| crystal | space group | case | theory | calculated band-gap energy [eV] |
|---|---|---|---|---|
| SnGaMg₄ | - | slab model of the (101) surface, slab thickness ca. 11 Å, Miller indices {111} referred to the underlying cubic lattice | PBEsol | 0.0 |
| ordered Mg₀.₇₅Zn₀.₂₅O | Imm2, No. 44 | (100) face, film thickness 3.5 Å | HISS | 4.5 |
| Cu₈Sb | I4/mmm, No. 139 | - | MS1 | 0.0 |
| B₅P₂AsSb₂ | C2, No. 5 | - | rVV10 | 1.2 |